First-principles data

HSE06 run on MgNi2Cu3 in P6/mmm finished: density of states within about 0.4 eV of the Fermi level = 0.317 states/eV per atom